Simulation summary

Compound & Space group & System & Theory & Remark & Result & measured \\
\hline
cristobalite-type PNO & No. 24 & ε$_{biax}$ = -1% in the (010) plane & DD-r2SCANH & - & calculated band gap 8.33 eV & - \\
RbLaTl2I6 & R3 & - & DFT-HSE06 & - & calculated lowest direct bandgap 4.016 eV & - \\
MgAgAs-type TiPtGe & - & at 6 gigapascals & DFT-HSE06 & - & calculated lowest direct bandgap 2.654 eV & - \\
Hf$_5$Pt$_3$ & No. 115 & using the Ti$_5$Pt$_3$ cell parameters & DFT-PBEsol & without LO-TO splitting & highest Γ-point phonon frequency 281 cm^-1 & - \\
paraguanajuatite (bismuth selenide) & - & [0001] axis strained uniaxially by -4.5% & DFT (LDA) & - & energy difference ΔE with respect to the unstrained lattice 7.935 meV/atom; σ$_{uniaxial}$ (tensile > 0) -2.062 GPa & - \\
hafnium diselenide & No. 166 & at 0.5 gigapascals & HSE06+D3(BJ) & - & calculated band gap 0.97 eV & HfSe2 (phase not stated) at ambient pressure: band gap = 1.13 eV (single crystal, 298 K, indirect, E perpendicular to c, optical transmission) \\
CaLaNi$_2$As$_2$ & No. 164 & - & DFT-r2SCAN & - & formation enthalpy -1.06 eV per atom & - \\
In3GaBi4 & I-42m & - & r2SCAN+D3(BJ)-ATM & - & volume 36.3 Å^3/atom & - \\